Computed values

Compound; Space group; Method; Electronic contribution to the dielectric constant from r2SCAN; expt.
Pb4Hf3TiO12; Pm, no. 6; r2SCAN; 5.57; -
Hg2ZnS3; Imm2, no. 44; r2SCAN; 8.12; -
Rb2Sb4S7; P21/c, no. 14; r2SCAN; 7.30; -
corundum-type Mg4Ta2O9; P-3c1; r2SCAN; 3.59; -
In2TeSe; R3m, no. 160; r2SCAN; 7.50; -
Mg4Te3S; Pmm2, no. 25; r2SCAN; 4.77; -
YTa3O9; P21/m, no. 11; r2SCAN; 4.83; -
AgMgInSe3; Cm; r2SCAN; 6.38; -
Na2HgSiTe4; I-42m, no. 121; r2SCAN; 8.48; -
LaGaTe2; P21/m, no. 11; r2SCAN; 13.57; -
Cu2In2SiS6; Cc, no. 9; r2SCAN; 7.46; -
ZnAlPS; R3m, no. 160; r2SCAN; 6.34; -
CuAu-I ordered InGaAs2; P-4m2, no. 115; r2SCAN; 12.21; -
tuite (Ca3(PO4)2); -; r2SCAN; 3.03; -
CuHg2AlS4; I-42m, no. 121; r2SCAN; 8.05; -
Zn2TeSe; P-4m2, no. 115; r2SCAN; 7.18; -
hexagonal BaTiO3; P63/mmc; r2SCAN; 5.45; BaTiO3 (P4mm): electronic permittivity 5.8 (square of refractive index)
Ga3AlP4; I-42m, no. 121; r2SCAN; 8.79; -
LaAgZnAs2; P3m1, no. 156; r2SCAN; 16.52; -
wurtz-stannite Cu2CdSiSe4; -; r2SCAN; 8.15; -
AgCdGaTe3; I-42d, no. 122; r2SCAN; 9.09; -
Pb4La2O7; P-1; r2SCAN; 5.16; -
Ba4Sr2Lu3Bi3O18; Cm, no. 8; r2SCAN; 4.54; -
MgCd2O3; Cmcm, no. 63; r2SCAN; 4.30; -